Calculated properties

r²SCAN run on MoSi2 [I4/mmm, tetragonal], interstitial Cl diffusion, kick-out of Si by Cl, highest saddle for diffusion within the (001) plane, Cl coordinated by 3 Si + 3 Mo, host Si relaxed off lattice sites finished: lowest of the three local vibrational mode energies of Cl (host atoms fixed) = 29 meV, energy quantum of the second-highest of the three localised chlorine vibrations with the host held fixed = 34 meV, vibrational quantum hν of Cl in a rigid host (stiffest of three modes) = 35 meV